Computed values

gas-phase dissociation CoMe → Co + CH3 by B2GP-PLYP-D3(BJ)//ωB97X-D3(BJ) (remark: not checked against measurements; the double hybrid and the other functionals disagree; spin-contaminated; an electronic state is unsure) -> bond dissociation energy D_0 1.75 eV
IrO$_{2}$ + O channel of gas-phase IrO$_{3}$ dissociation by CCSD(T)//ωB97X-D3(BJ) (remark: not checked against measurements; spin-contaminated) -> bond dissociation energy D_0 4.16 eV
GaF + O channel of gas-phase GaOF dissociation by CCSD(T)//ωB97X-D3(BJ) (remark: not checked against measurements) -> bond dissociation energy D_0 2.90 eV
gas-phase dissociation GeMe3(SMe) → GeMe2(SMe) + CH3 by r2SCAN-D4//ωB97X-D3(BJ) (remark: not checked against measurements) -> bond dissociation energy D_0 3.02 eV
HfCl$_{2}$(OH) + Cl channel of gas-phase HfCl$_{3}$(OH) dissociation by r2SCAN-D4//ωB97X-D3(BJ) (remark: not checked against measurements) -> bond dissociation energy D_0 5.28 eV
SnH$_{2}$ + F channel of gas-phase SnH$_{2}$F dissociation by PBE0-D3(BJ)//ωB97X-D3(BJ) (remark: not checked against measurements) -> bond dissociation energy D_0 3.84 eV
the gas-phase dissociation Te(OH)2 → Te(OH) + OH by PBE0-D3(BJ)//ωB97X-D3(BJ) (remark: not checked against measurements) -> bond dissociation energy D_0 2.77 eV
gas-phase dissociation SnH2Ph → SnH2 + Ph by CCSD(T)//ωB97X-D3(BJ) (remark: not checked against measurements) -> bond dissociation energy D_0 2.19 eV